formula	symmetry	system	theory	remark	result
GaCl$_3$ on clean Ru(0001)	-	adsorbed without dissociation, 0.99/nm²	r²SCAN+rVV10	this method missed its lab check; counts from the monomer, though the vapour can be largely dimers; at best metastable, as a reacted form is lower in r2SCAN+rVV10	adsorption energy (negative if bound) -2.76 eV
adsorbed CCHCHCHC on Ni(111)	-	-	RPBE//rev-vdW-DF2	the same calculation in rev-vdW-DF2 missed its lab check	formation energy (against CH4(g) and H2(g)) 6.68 eV
SrCu$_4$As$_2$	R$\bar{3}$m, rhombohedral	geometry optimized at the r²SCAN level	r²SCAN + SOC	-	mean Fermi velocity 5.53 ×10⁵ m/s
a shorted capacitor of tetragonal (P4mm) PbTiO3 (001) between Pt(001) electrodes	-	16 cation planes thick, ending in TiO2 below and PbO above, fcc Pt strained to fit the film, abrupt single-domain model	RPBE on r²SCAN+rVV10 geometries	not checked against measurements; a band edge is near the Fermi level in r2SCAN+rVV10, so carriers may spill into the film; such voltages were far off in lab checks, mostly with the wrong sign	built-in voltage (top electron barrier minus bottom, at zero displacement field) 0.57 V
the reaction Ta((CH3)3CN)(N(CH3)2)2(NH2)* + H* → Ta((CH3)3CN)(N(CH3)2)(NH2)* + HN(CH3)2* on N-terminated ε-TaN(10-11)	-	-	harmonic transition-state theory on optB88-vdW//rev-vdW-DF2	the same calculation in rev-vdW-DF2 missed its lab check on barriers	log10 of the backward rate constant in s⁻¹ (300 °C, per site at unit coverages) -4.9
bare Cu(111) slab	-	TaCl5 adsorbed on a full inhibitor layer of aniline (bound by aniline → C6H6N* + ½ H2; 5.4 per nm²), lateral cell area: 1.48 nm²	rev-vdW-DF2//r²SCAN+rVV10	not checked against measurements	molecular adsorption energy (negative if bound) -0.36 eV
Al(CH$_3$CH(CH$_2$)CH$_3$)Br$_2$ adsorbate on Al$_3$Sc(111) with mixed Al/Sc termination	-	-	rev-vdW-DF2	-	shortest bond from adsorbate Al to surface Al 2.62 Å; shortest bond from adsorbate Al to surface Sc 3.21 Å; shortest bond from adsorbate Br to surface Sc 2.81 Å; shortest bond from adsorbate Br to surface Al 3.00 Å; longest Al-Br bond length within the adsorbate 2.57 Å; Al-C bond length within the adsorbate 1.99 Å
hydrogenated amorphous silicon carbonitride (SiCN:H) with 21% H (modelled as Si46N32C26H28)	-	reaction Si-H + H2O → Si-OH + H2 of one molecule with one Si-H bond, at one 1.48 Å bond picked as typical, with the attacked Si bonded to 1 H, 1 N and 2 C, and the leaving H to 1 Si, at the transition state	r²SCAN+rVV10	the glass is a bond-switching model	Bader charge of the attacked Si 2.86 e; Bader charge of the leaving H -0.47 e; Bader charge of the molecule's O -1.35 e; Bader charge of the transferred H 0.36 e
gaseous ClNO	-	name: nitrosyl chloride	r²SCAN-D4//ωB97X-D3(BJ)	not checked against measurements	vertical ionization energy 11.31 eV; adiabatic ionization energy (the cation is in loosely held pieces) 10.82 eV; vertical electron affinity 1.14 eV; adiabatic electron affinity (the anion is in loosely held pieces) 2.02 eV; anion vertical detachment energy (the anion is in loosely held pieces) 3.13 eV
InGaZnO4	P2/m	Al on Ga's site next to a vacancy of O, Ga and Zn ordered in rows, charge +2, on the O site with 1 Ga at 1.94 Å and 3 In at 2.21 to 2.23 Å, atom: Al with 4 O at 1.73 to 1.81 Å, part of the defect	PBEsol ΔSCF on r²SCAN geometries	such values missed their lab check, which had only other elements	core-level Al 2p binding-energy shift (relative to Al on Ga's site at charge 0) 0.37 eV
interfacial B in the Ir(111)/Si$_3$N$_4$(0001) coincidence interface (beta polymorph of Si$_3$N$_4$)	-	most stable solute position, Γ = 1/1.60 atoms/nm², 25:3 interface supercell, twisted by 30°, Si$_3$N$_4$ lattice strained 3.2% and 3.2%	r2SCAN	an idealized interface, with no sites tried inside the Si3N4	shortest B-N distance from the solute 1.34 Å; Bader charge of the B solute 1.26 e; Voronoi volume of the B solute 11.8 Å³
F-loss channel forming SnH$_3$⁻ in DEA to gaseous SnH$_3$F	-	-	CCSD(T)//ωB97X-D3(BJ)	not checked against measurements	thermochemical threshold energy at 0 K 3.16 eV